DFT results

HgCs$_2$Po [Fm$\bar{3}$m, no. 225] was studied in r²SCAN shifted to the HSE06 gap+SOC, where its refractive index n (λ → ∞) equals 2.66, its electronic dielectric constant equals 7.06, its optical constant n at 589 nm equals 3.50, its energy at which direct absorption first reaches 1 per micrometre equals 1.86 eV, its calculated absorption onset energy minus bandgap equals 0.16 eV and its energy at which direct absorption first reaches 10 per micrometre equals 1.89 eV.

InScSrBr$_6$ [P$\bar{3}$1c, no. 163] was studied in r²SCAN+rVV10 shifted to the HSE06 gap, where its refractive index n (λ → ∞) equals 1.94, its electronic dielectric constant equals 3.76, its optical constant n at 589 nm equals 2.03, its optical anisotropy Δn in the long-wavelength limit equals 0.016, its refractive-index anisotropy at 589 nm equals 0.014 and its V$_d$ equals 13.

WFeNdNaO$_6$ [P2$_1$, no. 4] was studied in r²SCAN+U shifted to the HSE06 gap, where its refractive index n (λ → ∞) equals 2.18, its electronic dielectric constant equals 4.76, its optical constant n at 589 nm equals 2.30, its optical anisotropy Δn in the long-wavelength limit equals 0.105, its refractive-index anisotropy at 589 nm equals 0.180 and its energy at which direct absorption first reaches 1 per micrometre equals 2.52 eV.

Within r²SCAN shifted to the HSE06 gap+SOC, Bi$_2$S$_3$O$_{12}$ [P2$_1$/c, no. 14] is found to have a refractive index n (λ → ∞) of 1.80, an electronic dielectric constant of 3.24, an optical constant n at 589 nm of 1.84, an optical anisotropy Δn in the long-wavelength limit of 0.020, a refractive-index anisotropy at 589 nm of 0.024 and a V$_d$ of 28.